DFT results

Within LAK on r²SCAN geometries, an O atom (bonded to 1 In, 1 Ga and 1 Zn; 2.60 Å from the defect) at interstitial H (charge -1; as H on metal; nearest metals Zn at 1.7 Å, Ga at 1.7 Å, Ga at 3.1 Å, In at 3.4 Å and In at 3.4 Å) in amorphous InGaZnO4 (a-InGaZnO4) (remark: such values missed their lab check; a learned potential made the glass; usually not the lowest form at this charge; includes a lasting rearrangement of the glass) is found to have an electric quadrupole coupling constant C_Q of the O-17 nucleus of 4.50 MHz.